Simulation summary

Formula & Symmetry & System & Theory & Result \\
\hline
HfAg₃NaS₄ & P-43m & Hg_Na center, on 1 of 4 sublattice sites & DFT (r2SCAN) & unit cell dimension a 6.112 angstrom; average distance from the impurity site to the 4 nearest atoms 2.902 angstrom; relative change in volume per atom 0.254 % \\
CuAu-ordered InCuS₂ & - & Cd_In center, on 1 of 8 sublattice sites & DFT (r2SCAN) & unit cell dimension a 3.930 angstrom; cell length c 5.494 angstrom; average distance from the impurity site to the 4 nearest atoms 2.524 angstrom; relative change in volume per atom -0.033 % \\